Computed values

the reaction Rh(C2H4)2Cp(g) + 5/2 N2H4(g) → Rh(s) + 2 C2H4(g) + 5 HCN(g) + 5 H2(g) was studied in ωB97M-V with measured sublimation enthalpies (remark: this method missed its lab check), where its heat of reaction at 298 K (ΔH) equals 3.40 eV.
the reaction Mo(N(CH3)2)4(g) + 17/6 AlH3(N(CH3)3)(g) → Mo(s) + 17/6 AlH2(N(CH3)2)(g) + 17/6 N(CH3)3(g) + HN(CH3)2(g) + 3/4 H2(g) + 1/12 N2(g) + 1/3 CH4(g) was studied in CCSD(T) with measured sublimation enthalpies, where its heat of reaction at 298 K (ΔH) equals -0.95 eV.
Within ωB97M-V with measured sublimation enthalpies, the reaction Ru(Me-amd)2(CO)2(g) + 5 O2(g) → Ru(s) + 6 CO2(g) + 4 HCN(g) + 7 H2(g) (Me-amd: N,N'-dimethylacetamidinate) (remark: this method missed its lab check) is found to have a heat of reaction at 298 K (ΔH) of -15.63 eV.
Within ωB97M(2) with measured sublimation enthalpies and rev-vdW-DF2's formation energy of the solid, the reaction MoOCl4(g) + 7/3 SiH3CH3(g) → MoSi2(s) + 1/3 SiCl3CH3(g) + CO(g) + 3 H2(g) + CH4(g) + 3 HCl(g) (remark: the same calculation in ωB97M-V missed its lab check) is found to have a heat of reaction at 298 K (ΔH) of -1.28 eV.
the reaction TaH3Cp2(g) + 2 SiCl4(g) + 25/6 H2(g) → TaSi2(s) + 10/3 CH3CCH(g) + 8 HCl(g) was studied in ωB97M-V with measured sublimation enthalpies and rev-vdW-DF2's formation energy of the solid (remark: this method missed its lab check), where its heat of reaction at 298 K (ΔH) equals 9.50 eV.
the reaction Ni(EtCp)2(g) + 7/4 HCHO(g) → Ni(s) + 9/4 cyclo[C(CHCH3)CHCHCHCH](g) + 7/4 H2O(g) was studied in ωB97M(2) with measured sublimation enthalpies (remark: the same calculation in ωB97M-V missed its lab check), where its heat of reaction at 298 K (ΔH) equals 0.58 eV.
the reaction 2 WOCl4(g) + 6 HI(g) → W(s) + WO2Cl2(g) + 3 I2(g) + 6 HCl(g) was studied in CCSD(T) with measured sublimation enthalpies, where its heat of reaction at 298 K (ΔH) equals 1.35 eV.
the reaction Cu(hfac)(vtms)(g) + 5/2 H2(g) + 4 O2(g) → Cu(s) + vtms(g) + 5 CO2(g) + 6 HF(g) (hfac: hexafluoroacetylacetonate, vtms: vinyltrimethylsilane, SiC5H12) was studied in CCSD(T) with measured sublimation enthalpies, where its heat of reaction at 298 K (ΔH) equals -20.32 eV.
Within ωB97M-V with measured sublimation enthalpies and rev-vdW-DF2's formation energy of the solid, the reaction Cu(acac)2(g) + Al(CH3)3(g) + 5/2 H2(g) → CuAl(s) + 2 CH3C(O)CHCCH2(g) + 3 CH4(g) + 2 H2O(g) (acac: acetylacetonate) (remark: this method missed its lab check) is found to have a heat of reaction at 298 K (ΔH) of 0.58 eV.
the reaction of 5 Mo(CO)6(g) with 3 SiH3CH3(g) to give Mo5Si3(s), 30 CO(g), 3 H2(g) and 3 CH4(g) was studied in ωB97M(2) with measured sublimation enthalpies and rev-vdW-DF2's formation energy of the solid (remark: the same calculation in ωB97M-V missed its lab check), where its heat of reaction at 298 K (ΔH) equals 11.03 eV.
Within ωB97M-V with measured sublimation enthalpies and rev-vdW-DF2's formation energy of the solid, the reaction of 5 TiI4(g) with 23 SiH3N(CH3)2(g) to give Ti5Si3(s), 23 CH3NCH2(g), 20 SiH3I(g) and 16 H2(g) (remark: this method missed its lab check) is found to have a heat of reaction at 298 K (ΔH) of 28.64 eV.
Within CCSD(T) with measured sublimation enthalpies and rev-vdW-DF2's formation energy of the solid, the reaction Sc(N(CH3)2)3(g) + SiH4(g) → ScSi(s) + 3 CH3NCH2(g) + 7/2 H2(g) is found to have a heat of reaction at 298 K (ΔH) of 2.19 eV.
the reaction of 4 TiF4(g) with 6 SiH2Cl2(g) to give TiSi2(s), 3 TiCl4(g), 4 SiF4(g) and 6 H2(g) was studied in ωB97M-V with measured sublimation enthalpies and rev-vdW-DF2's formation energy of the solid (remark: this method missed its lab check), where its heat of reaction at 298 K (ΔH) equals -5.39 eV.
the reaction Ni(Me-amd)2(g) + Si2H6(g) → NiSi2(s) + 2 HMe-amd(g) + 2 H2(g) (HMe-amd: N,N'-dimethylacetamidine, Me-amd: N,N'-dimethylacetamidinate) was studied in ωB97M-V with measured sublimation enthalpies and rev-vdW-DF2's formation energy of the solid (remark: this method missed its lab check), where its heat of reaction at 298 K (ΔH) equals -3.10 eV.
Within ωB97M(2) with measured sublimation enthalpies, the reaction Ir(hfac)(CO)2(g) + (CH3)2NNH2(g) → Ir(s) + 2 CF3CHO(g) + CH3NCH2(g) + HCN(g) + 2 CO(g) + 1/2 H2(g) (hfac: hexafluoroacetylacetonate) (remark: the same calculation in ωB97M-V missed its lab check) is found to have a heat of reaction at 298 K (ΔH) of 3.22 eV.
Within CCSD(T) with measured sublimation enthalpies, the reaction Pt(acac)2(g) → Pt(s) + 3 C2H4(g) + 4 CO(g) + H2(g) (acac: acetylacetonate) is found to have a heat of reaction at 298 K (ΔH) of 3.12 eV.
Within ωB97M-V with measured sublimation enthalpies and rev-vdW-DF2's formation energy of the solid, the reaction Co(acac)2(g) + 2 SiH3N(CH3)2(g) → CoSi2(s) + 2 HN(CH3)2(g) + 2 CH3CCH(g) + 2 HCHO(g) + 2 CO(g) + 3 H2(g) (acac: acetylacetonate) (remark: this method missed its lab check) is found to have a heat of reaction at 298 K (ΔH) of 6.30 eV.
Within ωB97M(2) with measured sublimation enthalpies and rev-vdW-DF2's formation energy of the solid, the reaction Ru(C6H6)(chd)(g) + AlH3(N(CH3)3)(g) → RuAl(s) + C6H6(g) + 3/4 N(CH3)3(g) + 13/4 C2H4(g) + 1/4 HCN(g) (chd: 1,3-cyclohexadiene) (remark: the same calculation in ωB97M-V missed its lab check) is found to have a heat of reaction at 298 K (ΔH) of -0.19 eV.
the reaction Co(acac)2(g) + 1.269 Al(CH3)3(g) → Co(s) + 1.269 Al(acac)(CH3)2(g) + 0.6538 CHCCHCO(g) + 0.4038 CO2(g) + 1.904 CH4(g) (acac: acetylacetonate) was studied in ωB97M-V with measured sublimation enthalpies (remark: this method missed its lab check), where its heat of reaction at 298 K (ΔH) equals -1.47 eV.
Within ωB97M-V with measured sublimation enthalpies and rev-vdW-DF2's formation energy of the solid, the reaction Co(tmeda)Cl2(g) + 5/3 Al(CH3)3(g) → CoAl(s) + 2/3 AlCl3(g) + 9/2 C2H4(g) + 2 HCN(g) + 11/2 H2(g) (tmeda: tetramethylethylenediamine) (remark: this method missed its lab check) is found to have a heat of reaction at 298 K (ΔH) of 5.05 eV.
the reaction 13 Al(CH3CH(CH2)CH3)3(g) + 9 Cu(P(CH3)3)Cp(g) → Cu9Al4(s) + 9 Al(CH3CH(CH2)CH3)2Cp(g) + 21 CH3C(CH2)CH3(g) + 9 P(CH3)3(g) + 21/2 H2(g) was studied in ωB97M(2) with measured sublimation enthalpies and rev-vdW-DF2's formation energy of the solid (remark: the same calculation in ωB97M-V missed its lab check), where its heat of reaction at 298 K (ΔH) equals 10.99 eV.
the reaction NbH3Cp2(g) + 2 SiHCl3(g) + 3/2 H2(g) → NbSi2(s) + 2 CpH(g) + 6 HCl(g) was studied in ωB97M(2) with measured sublimation enthalpies and rev-vdW-DF2's formation energy of the solid (remark: the same calculation in ωB97M-V missed its lab check), where its heat of reaction at 298 K (ΔH) equals 4.00 eV.
the reaction TiI4(g) + 7/3 SiH3CH3(g) → TiSi(s) + 4/3 SiI3CH3(g) + 3 H2(g) + CH4(g) was studied in ωB97M-V with measured sublimation enthalpies and rev-vdW-DF2's formation energy of the solid (remark: this method missed its lab check), where its heat of reaction at 298 K (ΔH) equals -1.64 eV.
Within ωB97M-V with measured sublimation enthalpies and rev-vdW-DF2's formation energy of the solid, the reaction Ni(acac)2(g) + 5 Al(CH3)3(g) + 2 H2(g) → NiAl3(s) + 2 AlH2(acac)(g) + 15 CH3(g) (acac: acetylacetonate) (remark: this method missed its lab check) is found to have a heat of reaction at 298 K (ΔH) of 21.61 eV.